Simulation summary

formula & space group & experimental value & method & remark & heat of formation [eV/atom] \\
\hline
ZrSn3O8 & P3m1 & - & PBE & - & -1.72 \\
ordered InAs0.5Sb0.5 & P-4m2 & - & LDA & - & -0.14 \\
YScGa4N6 & Cm & - & PBE & - & -0.81 \\
YSc2GaN4 & I4/mmm & - & PBEsol & - & -1.45 \\
Bi2P2Se3 & R-3m & - & RPBE & - & 0.16 \\
ScCu2AlO4 & P-3m1 & - & PBEsol & - & -2.23 \\
BeZn3S4 & P3m1 & - & LDA & - & -0.95 \\
LiCaTiH6 & F-43m & - & PBE & - & -0.16 \\
Co2Pd & I4/mcm & - & LDA & doubtful: it includes the strain energy of another functional's geometry & 0.53 \\
Eu3Rh8C6 & Fmmm & - & PBE+U & - & 0.09 \\
rock-salt NaBr & - & formation enthalpy = -359.8 kJ/mol (B1, 298 K) & revPBE & - & -1.71 \\
SnZrSe3 & R3m & - & SevenNet-l3i5 (machine-learned potential) & - & -0.84 \\